Calculated properties

Formula; System; Functional; Remark; Result
Si(100)-2×1 with the dangling bond of every dimer atom saturated by one H; "etch step (*O)(*Si)(*SiH)SiF + HF(g) + H2O(g) → (*O)(*SiH)SiF2 + *SiH + H2O(g) (HF breaking the Si-Si back bond, with H2O as the proton's relay; O inserted in one of its back bonds), simulation cell of 1.18 nm²"; HSE06-D3(BJ)//r2SCAN+rVV10; "its k-points omit Γ, so the gap may be too wide; the saddle covers only a later part of the step"; computed HOMO–LUMO gap of the thin slab at the transition state, including surface states 1.95 eV
α-quartz SiO2(0001) with 9.7 geminal silanols per nm²; etch step (*O)2SiF2 + CH3F(g) → (*O)SiF3 + *OCH3 (CH3F breaking the Si-O back bond), 1.44 nm² cell; r2SCAN+rVV10; -; "computed electronic band gap of the thin slab prior to the step, with surface states included 6.22 eV; computed post-reaction thin-slab bandgap (products adsorbed, surface states included) 6.07 eV"
amorphous Si2N2O with NH2, OH and NH surface densities of 1.7, 3.4 and 3.4 nm⁻², respectively; etch step (*NH)2(*O)Si(OH) + HF(g) → (*NH)2(*O)SiF + H2O(g) (HF replacing OH), at the Si atom initially bonded to two O (1.62, 1.66 Å) and two N (1.70, 1.73 Å), 1.62 Å bond cleaved, 1.18 nm² surface cell; HSE06-D3(BJ)//r2SCAN+rVV10; "its edge-sharing tetrahedra may be unusually reactive; one patch of a glass that a learned potential made; one site of one small amorphous model; the surface is metastable, as it has a lower form"; "computed thin-slab band gap including surface states after the reaction step and removal of any gaseous product 5.19 eV; highest occupied orbital energy ε_HOMO of the slab relative to E_vac (post-step, any volatile product removed) -6.20 eV; bottom of the slab's unoccupied states relative to vacuum at the end of the step, with any evolved gas removed -1.01 eV"
Si0.5Ge0.5(100)(2×1) with two H per dimer (one on each atom); etch step (*Ge)(*GeH)(*Si)SiH + H2O2(g) → (*Ge)(*GeH)SiH(OH) + *Si(OH) (H2O2 breaking the Si-Si back bond), scission of the 2.36 Å bond at the Si center initially coordinated by one H (1.49 Å), one Si (2.36 Å) and two Ge (2.40, 2.45 Å), 1.22 nm² cell; HSE06-D3(BJ)//r2SCAN+rVV10; "its k-points omit Γ, so the gap may be too wide; one random arrangement of the alloy"; "computed electronic band gap of the thin slab prior to the step, with surface states included 2.07 eV; slab HOMO energy vs. vacuum before the reaction step -5.27 eV; vacuum-aligned LUMO level of the starting slab -3.20 eV; computed thin-slab band gap including surface states after the reaction step and removal of any gaseous product 2.18 eV; highest occupied orbital energy ε_HOMO of the slab relative to E_vac (post-step, any volatile product removed) -5.04 eV; bottom of the slab's unoccupied states relative to vacuum at the end of the step, with any evolved gas removed -2.86 eV"
amorphous Si3N4 with NH2 and NH surface densities of 4.3 and 4.3 nm⁻²; "etch step (*N)2SiF2 + HF(g) → (*N)SiF3 + *NH (HF breaking the Si-N back bond; once the site has reacted with 1 HF; the site also has a dative bond to *NH), at the Si that starts bonded to F at 1.64, F at 1.68, N at 1.86, N at 1.96 and N at 1.97 Å, whose 1.86 Å bond breaks, 1.16 nm² cell"; HSE06-D3(BJ)//r2SCAN+rVV10; "one patch of a glass that a learned potential made; one site of one small amorphous model; the surface is metastable, as it has a lower form"; "computed electronic band gap of the thin slab prior to the step, with surface states included 4.63 eV; slab HOMO energy vs. vacuum before the reaction step -5.87 eV; vacuum-aligned LUMO level of the starting slab -1.24 eV"
Ge(111), with one H on each top Ge atom; "etch step (*Ge)GeH3 + H(g) → *Ge• + GeH4(g) (H• breaking the last Ge-Ge back bond; once the site has reacted with 2 H2), 1.25 nm² cell"; HSE06-D3(BJ)//r2SCAN+rVV10; its k-points omit Γ, so the gap may be too wide; "computed electronic band gap of the thin slab prior to the step, with surface states included 1.88 eV; slab HOMO energy vs. vacuum before the reaction step -4.92 eV; vacuum-aligned LUMO level of the starting slab -3.04 eV"
chlorinated α-Al2O3(0001) (terminal Cl: 5.1 nm⁻², bridging OH: 5.1 nm⁻²); etch step *AlCl + *O + HF(g) + HF(g) → *AlCl-F + *O-H + HF(g) (HF splitting its H-F bond over AlCl and O, with a second HF as the proton's relay), simulation cell of 1.37 nm²; HSE06-D3(BJ)//r2SCAN+rVV10; -; "computed electronic band gap of the thin slab prior to the step, with surface states included 6.88 eV; slab HOMO energy vs. vacuum before the reaction step -9.46 eV; vacuum-aligned LUMO level of the starting slab -2.58 eV; computed thin-slab band gap including surface states after the reaction step and removal of any gaseous product 6.72 eV; highest occupied orbital energy ε_HOMO of the slab relative to E_vac (post-step, any volatile product removed) -9.39 eV; bottom of the slab's unoccupied states relative to vacuum at the end of the step, with any evolved gas removed -2.67 eV"
pristine AlN(10-10); etch step NF3(g) → 3 F (each on 1 Al) + N (on 1 Al and 1 N) (NF3 breaking its N-F bond), simulation cell of 0.93 nm²; HSE06-D3(BJ)//r2SCAN+rVV10; -; "computed electronic band gap of the thin slab prior to the step, with surface states included 3.89 eV; slab HOMO energy vs. vacuum before the reaction step -6.34 eV; vacuum-aligned LUMO level of the starting slab -2.45 eV; computed post-reaction thin-slab bandgap (products adsorbed, surface states included) 3.27 eV"
(000-1)-oriented 4H-SiC in which every outermost carbon atom carries one hydrogen atom; etch step (*Si)3CH + HCl(g) → (*Si)2CH2 + *SiCl (HCl breaking the C-Si back bond), simulation cell of 0.98 nm²; HSE06-D3(BJ)//r2SCAN+rVV10; on the hexagonally stacked one of this polytype's two terraces; "computed electronic band gap of the thin slab prior to the step, with surface states included 3.52 eV; slab HOMO energy vs. vacuum before the reaction step -4.45 eV; vacuum-aligned LUMO level of the starting slab -0.93 eV"
bare AlN(11-20); neutral Y atom on Al's site, in-plane supercell area of 1.07 nm²; HSE06-D3(BJ)//r2SCAN+rVV10; its k-points omit Γ, so the gap may be too wide; "computed gap of the thin slab with its surface states (with Y in the fifth atomic layer) 4.77 eV; highest occupied level of the slab (with Y in the fifth atomic layer, relative to vacuum) -6.56 eV; lowest unoccupied level of the slab (with Y in the fifth atomic layer, relative to vacuum) -1.80 eV"
pristine amorphous InGaZnO4; reaction H2 → H* + H* (dissociative adsorption), in-plane supercell area of 1.16 nm²; HSE06-D3(BJ)//r2SCAN+rVV10; one patch of a glass that a learned potential made; "computed thin-slab band gap with surface states for the starting surface 2.99 eV; slab HOMO energy vs. vacuum before reaction -8.03 eV; E_LUMO − E_vac of the slab before reaction -5.04 eV; computed HOMO–LUMO gap of the thin slab at the TS (including surface states) 3.06 eV"
H-capped 4H-SiC(11-20); neutral Ge atom on Si's site, in-plane supercell area of 1.07 nm²; HSE06-D3(BJ)//r2SCAN+rVV10; its k-points omit Γ, so the gap may be too wide; "computed gap of the thin slab with its surface states (with Ge in the fifth atomic layer) 4.13 eV; highest occupied level of the slab (with Ge in the fifth atomic layer, relative to vacuum) -5.83 eV; lowest unoccupied level of the slab (with Ge in the fifth atomic layer, relative to vacuum) -1.70 eV"